Computed values

When a Zn-on-Sr antisite defect (Zn_Sr) in ZnSrPF (space group P4/nmm, #129) is calculated with r2SCAN with HSE06 band edges, the unpaired-spin count for q = 0 is 0.00, the unpaired-spin count for q = -1 is 1 and the unpaired-spin count for q = -2 is 0.00.

When the (40-1) surface of La4Pd10In21 (space group C2/m) (ending in In over LaIn) is calculated with r2SCAN, the surface formation energy is 0.98 J m-2.